Computed values

When a Ga atom (bonded to 6 O; 2.55 Å from the defect) at interstitial H (charge -1; as a hydroxyl; nearest metals Ga at 2.3 Å, Ga at 2.5 Å, In at 2.7 Å, Ga at 2.9 Å and In at 3.1 Å) in non-crystalline In-Ga oxide of metal composition In:Ga = 1:2 is calculated with DFT-r2SCAN (remark: such values missed their lab check; a learned potential made the glass; metals trap two of the electrons, and in HSE06 such forms are almost never as stable as charge +1), the ⁷¹Ga C_Q is 27.2 MHz and the EFG asymmetry parameter η is 0.71.
When a Ga atom (bonded to 5 O at 1.87 to 2.17 Å) in low-density amorphous structure of InGaZnO4 at 5.24 grams per cubic centimetre (quenched, defect-free, sample ID 6) is calculated with LAK on r²SCAN geometries (remark: such values missed their lab check; a learned potential made the glass), the ⁷¹Ga C_Q is 5.7 MHz.
When a Ga atom (bonded to 4 O at 1.80 to 1.93 Å) (the higher in coupling of 2 such) in amorphous Ga-Zn oxide (Ga:Zn = 2:1) (defect-free, quenched sample 2) is calculated with LAK on r²SCAN geometries (remark: such values missed their lab check; a learned potential made the glass), the ⁷¹Ga C_Q is 12.9 MHz.
When a Ga atom (bonded to 4 O; 3.18 Å from the defect) at an O vacancy holding two H (charge +2; as one H on metal and a hydroxyl; the missing O was bonded to 2 In, 1 Ga and 1 Zn; nearest metals Zn at 2.0 Å, Ga at 2.1 Å, In at 2.5 Å, In at 2.9 Å and Ga at 3.2 Å) in amorphous In-Ga-Zn oxide (In:Ga:Zn = 1:2:1) is calculated with HSE06 on r²SCAN geometries (remark: such values missed their lab check; a learned potential made the glass), the ⁷¹Ga C_Q is 15.1 MHz.
We ran r²SCAN with semicore states on a Ga atom (bonded to 4 O at 1.84 to 1.87 Å) in amorphous oxide with a metal composition of In:Ga:Zn = 2:3:1 (quenched, defect-free, sample ID 2) (remark: such values missed their lab check; a learned potential made the glass; the sign means little, as η is near 1) and found that its ⁷¹Ga C_Q is 11.8 MHz.
We ran LAK on r²SCAN geometries on a Ga atom (bonded to 5 O at 1.83 to 2.06 Å) in Ga2O3 in the amorphous phase (quenched, defect-free, sample ID 3) (remark: such values missed their lab check; a learned potential made the glass) and found that its ⁷¹Ga C_Q is -11.3 MHz.
We ran HSE06 on r²SCAN geometries on a Ga atom (bonded to 4 O; 3.94 Å from the defect) at interstitial H (charge -1; as a hydroxyl; nearest metals Zn at 2.4 Å, Ga at 2.4 Å, Ga at 2.9 Å, Ga at 3.1 Å and Ga at 3.6 Å) in non-crystalline Ga-Zn oxide of metal composition Ga:Zn = 5:1 (remark: such values missed their lab check; a learned potential made the glass; metals trap two of the electrons, and in HSE06 such forms are almost never as stable as charge +1; includes a lasting rearrangement of the glass) and found that its ⁷¹Ga C_Q is -17.3 MHz.
When a Ga atom (with a share of the trapped electrons; neighbours O at 1.88, 1.92 and 1.98 Å; nearest metal In at 2.69 Å; 1.51 Å from the defect) at an O vacancy (charge 0; the missing O was bonded to 1 In, 1 Ga and 1 Zn; nearest metals Ga at 1.5 Å, In at 1.9 Å, Zn at 2.5 Å, Ga at 3.4 Å and Zn at 3.5 Å) in amorphous In-Ga-Zn oxide (In:Ga:Zn = 2:1:1) is calculated with HSE06 on r²SCAN geometries (remark: such values missed their lab check; a learned potential made the glass), the ⁷¹Ga C_Q is -21.8 MHz and the EFG asymmetry parameter η is 0.86.
We ran LAK on r²SCAN geometries on a Ga atom (bonded to 4 O; to 5 O without the defect; 2.42 Å from the defect) at an O vacancy (charge 0; the missing O was bonded to 1 In and 2 Ga; nearest metals Ga at 1.6 Å, In at 1.7 Å, Ga at 2.4 Å, Zn at 2.6 Å and In at 3.4 Å) in amorphous oxide with a metal composition of In:Ga:Zn = 3:1:1 (remark: such values missed their lab check; a learned potential made the glass) and found that its ⁷¹Ga C_Q is -11.7 MHz.
We ran LAK on r²SCAN geometries on a Ga atom (bonded to 4 O; 3.57 Å from the defect) at an O vacancy holding one H (charge -1; as H on metal; the missing O was bonded to 2 In and 2 Zn; nearest metals Zn at 2.0 Å, Zn at 2.1 Å, In at 2.1 Å, In at 2.3 Å and In at 3.7 Å) in amorphous In-Ga-Zn oxide (In:Ga:Zn = 5:1:6) (remark: such values missed their lab check; a learned potential made the glass; metals trap two of the electrons, and in HSE06 such forms are almost never as stable as charge +1; includes a lasting rearrangement of the glass) and found that its ⁷¹Ga C_Q is 28.4 MHz.
When a Ga atom (bonded to 4 O at 1.84 to 1.93 Å) in non-crystalline In-Ga oxide of metal composition In:Ga = 1:1 (quenched, defect-free, sample ID 1) is calculated with LAK on r²SCAN geometries (remark: such values missed their lab check; a learned potential made the glass), the ⁷¹Ga C_Q is -19.9 MHz.
We ran DFT-r2SCAN on a Ga atom (bonded to 5 O; 3.02 Å from the defect) at interstitial H (charge +1; as a hydroxyl; nearest metals Zn at 2.3 Å, Zn at 2.5 Å, Ga at 2.5 Å, In at 2.9 Å and Ga at 3.0 Å) in amorphous In-Ga-Zn oxide (In:Ga:Zn = 1:1:2) (remark: such values missed their lab check; a learned potential made the glass) and found that its ⁷¹Ga C_Q is 23.3 MHz and its EFG asymmetry parameter η is 0.49.
We ran HSE06 on r²SCAN geometries on a Ga atom (bonded to 4 O; 2.39 Å from the defect) at interstitial H (charge -1; as a hydroxyl; nearest metals Ga at 2.4 Å, Ga at 2.5 Å, Ga at 2.5 Å, Ga at 2.7 Å and In at 3.3 Å) in amorphous In-Ga-Zn oxide (In:Ga:Zn = 1:3:2) (remark: such values missed their lab check; a learned potential made the glass; it may ionize in a larger cell; metals trap two of the electrons, and in HSE06 such forms are almost never as stable as charge +1; the sign means little, as η is near 1) and found that its ⁷¹Ga C_Q is 16.4 MHz.
When a Ga atom (bonded to 4 O; 3.46 Å from the defect) at interstitial H (charge +1; as a hydroxyl; nearest metals Zn at 2.4 Å, Zn at 2.4 Å, In at 2.7 Å, In at 3.4 Å and Ga at 3.5 Å) in amorphous In-Ga-Zn oxide (In:Ga:Zn = 2:2:1) is calculated with DFT-r2SCAN (remark: such values missed their lab check; a learned potential made the glass), the ⁷¹Ga C_Q is -21.3 MHz and the EFG asymmetry parameter η is 0.11.
We ran LAK on r²SCAN geometries on a Ga atom (bonded to 4 O at 1.81 to 1.91 Å) in non-crystalline Ga-Zn oxide of metal composition Ga:Zn = 1:5 (quenched, defect-free, sample ID 1) (remark: such values missed their lab check; a learned potential made the glass) and found that its ⁷¹Ga C_Q is 14.4 MHz.
When a Ga atom (with a share of the trapped electrons; neighbours O at 1.89, 1.91 and 1.91 Å; nearest metal Zn at 2.71 Å; 1.69 Å from the defect) at an O vacancy (charge 0; the missing O was bonded to 1 In, 1 Ga and 2 Zn; nearest metals Ga at 1.7 Å, Zn at 1.9 Å, Zn at 2.0 Å, In at 2.9 Å and Ga at 3.2 Å) in amorphous oxide with a metal composition of In:Ga:Zn = 4:2:3 is calculated with HSE06 on r²SCAN geometries (remark: such values missed their lab check; a learned potential made the glass), the ⁷¹Ga C_Q is -13.1 MHz and the EFG asymmetry parameter η is 0.78.
When a Ga atom (bonded to 5 O; 2.79 Å from the defect) at interstitial H (charge -1; as a hydroxyl; nearest metals Zn at 2.5 Å, Zn at 2.6 Å, Zn at 2.7 Å, Ga at 2.8 Å and Ga at 2.8 Å) in amorphous oxide with a metal composition of In:Ga:Zn = 1:3:6 is calculated with LAK on r²SCAN geometries (remark: such values missed their lab check; a learned potential made the glass; metals trap two of the electrons, and in HSE06 such forms are almost never as stable as charge +1), the ⁷¹Ga C_Q is -13.4 MHz.
We ran HSE06 on r²SCAN geometries on a Ga atom (bonded to 4 O; 2.51 Å from the defect) at an O vacancy holding one H (charge +1; as H on metal; the missing O was bonded to 1 In and 2 Ga; nearest metals Ga at 2.1 Å, Ga at 2.5 Å, In at 3.1 Å, Ga at 3.2 Å and Ga at 3.6 Å) in non-crystalline In-Ga oxide of metal composition In:Ga = 2:1 (remark: such values missed their lab check; a learned potential made the glass) and found that its ⁷¹Ga C_Q is -19.9 MHz.
We ran HSE06 on r²SCAN geometries on a Ga atom (bonded to 5 O; to 4 O without the defect; 3.78 Å from the defect) at an O vacancy (charge 0; the missing O was bonded to 1 Ga and 3 Zn; nearest metals Zn at 1.5 Å, Ga at 1.7 Å, Zn at 1.8 Å, Zn at 2.5 Å and Ga at 3.3 Å) in non-crystalline Ga-Zn oxide of metal composition Ga:Zn = 1:1 (remark: such values missed their lab check; a learned potential made the glass) and found that its ⁷¹Ga C_Q is -27.4 MHz.
We ran HSE06 on r²SCAN geometries on a Ga atom (bonded to 4 O; to 5 O without the defect; 2.08 Å from the defect) at an O vacancy (charge +2; the missing O was bonded to 2 In, 1 Ga and 1 Zn; nearest metals Ga at 2.1 Å, Zn at 2.4 Å, In at 2.4 Å, In at 2.6 Å and Ga at 3.2 Å) in amorphous oxide with a metal composition of In:Ga:Zn = 2:1:2 (remark: such values missed their lab check; a learned potential made the glass; the sign means little, as η is near 1) and found that its ⁷¹Ga C_Q is -22.4 MHz.